First-principles data

| formula | case | method | remark | initial-state O 1s binding-energy shift (relative to its element's mean in the defect-free film) [eV] | initial-state O 1s binding-energy shift (relative to the same atom without the defect) [eV] |
|---|---|---|---|---|---|
| amorphous InGaZnO4 with a low mass density of 5.53 g cm⁻³ | O atom (bonded to 1 Ga and 3 Zn; 3.78 Å from the defect) at an O vacancy holding two H (charge +2; as one H on metal and a hydroxyl; the missing O was bonded to 1 In and 2 Ga; nearest metals Ga at 1.7 Å, In at 2.2 Å, Ga at 2.5 Å, Zn at 3.0 Å and Ga at 3.5 Å) | r2SCAN meta-GGA | not checked against measurements; a learned potential made the glass; without the cell's charged background, about 0.2 eV higher per unit of positive charge; with the core hole its sign may differ | 0.57 | 0.42 |